Computed values

Si→Co substitution at the coincident-site-lattice interface of C54 TiSi$_2$(001) and two-layer graphene, one solute atom per 0.59 nm², matched at 1:4 surface cells, rotated by 0.1°, graphene strained by -2.8% and -3.4%, with a the shortest axis and c the longest by r²SCAN+rVV10 (remark: not checked against measurements; an idealized interface, with no sites tried inside the graphene) -> solute segregation energy to the energetically preferred site from a substitutional site in bulk TiSi$_2$ (negative if bound) -2.17 eV
Co_Ti substitutional defect at the (131) twin boundary in C54-type TiSi$_2$, one solute atom per 0.73 nm², with a the shortest axis and c the longest by PBEsol (remark: not checked against measurements) -> solute segregation energy to the energetically preferred site from a substitutional site in bulk TiSi$_2$ (negative if bound) -0.71 eV
W occupying an interfacial Si site in the coherent C54 TiSi$_2$(001)/O-terminated α-quartz SiO$_2$(0001) heterostructure, one solute atom per 0.59 nm², matched at 1:1 surface cells, rotated by 0.1°, SiO2 strained by -2.9% and -3.4%, with a the shortest axis and c the longest by PBEsol (remark: not checked against measurements; an idealized interface, with no sites tried inside the SiO2) -> solute segregation energy to the energetically preferred site from a substitutional site in bulk TiSi$_2$ (negative if bound) -1.18 eV
Co substituting for Si at the coincidence interface of C54 TiSi2(001) with Ti-terminated TiN(111), substituting on the most compressed Si site, one solute atom per 1.38 nm², matched at 7:19 surface cells, rotated by 4.2°, TiN strained by -3.1% and -3.6%, with a the shortest axis and c the longest by r2SCAN (remark: not checked against measurements; an idealized interface, with no sites tried inside the TiN; may depend strongly on the coverage; the host has moments that may be an artifact; the interface was relaxed in a higher electronic state) -> energy change on moving the solute from a substitutional site in bulk TiSi$_2$ to the segregation site -0.31 eV